Computed values

## C2H6Cl5SeTa (space group Cmc2_1), (001) biaxial strain, ε = +2%
rVV10 results
direction-averaged hole mass m_h (harmonic mean): 4.090 m₀
elastic strain energy: 0.819 meV atom⁻¹
average in-plane normal stress (+ tensile, − compressive): 0.368 GPa

## GaCuS2 (space group F-43m)
BEEF-vdW results
calculated E_gap: 0.00 eV
experiment: GaCuS2 (chalcopyrite, I-42d): band gap 2.4 eV (direct)

## Pb6Cd2TeSSe6 (space group I4mm)
r2SCAN meta-GGA results
unit-cell parameter a: 6.138 Å
c: 24.11 Å
ρ: 7.684 g/cm³
avg. NN distance r_NN: 2.906 Å

## CuNb9 (space group Cmmm)
PET-OMat-S (machine-learned potential) results
frequency of the lowest Γ-point optical mode (negative values denote imaginary frequencies): 22.32 cm-1

## La2Ti2SiO9 (space group C2/m)
DFT (PBEsol) results
E_f: -3.35 eV atom⁻¹

## ZrW2NbC4 (space group C2/m)
DFT (PBEsol) results
remark: doubtful: the cells may differ in a second way, such as a distortion that only some of them made, so their differences needn't come from the stated change
E_f: -0.38 eV atom⁻¹

## Mn3Cr5Fe3Si5 (space group R3m), +3% biaxial strain in the (0001) plane
r2SCAN+rVV10 results
remark: doubtful
spin polarization near the Fermi level: 28.11 %
largest local magnetic moment (spin contribution): 3.149 μ_B

## chalcopyrite ZnSiP2 (space group I-42d), -1.6% biaxial strain in the (001) plane
DFT (PBEsol) results
effective mass of electrons: 0.31 m₀
experiment: unstrained ZnSiP2 (I-42d): electron mass 0.11 m_e (300 K, Hall effect)

## Co2Ag (space group I4/mmm)
DFT (PBEsol) results
E_f: 0.27 eV atom⁻¹

## CaWO4 (space group I41/a), +3% uniaxial strain along [001], other dimensions held
GW (G₀W₀@PBE) results
calculated direct band gap: 6.125 eV

## Al2CuPt3 (space group P3m1)
DFT-LDA results
E_f: -0.51 eV atom⁻¹

## Al2CuNiRu2 (space group P4mm), uniaxial strain ε = -1% along [100]
MACE-MPA-0 (machine-learned potential) results
elastic strain energy: 0.663 meV atom⁻¹
uniaxial stress σ (positive in tension): -1.649 GPa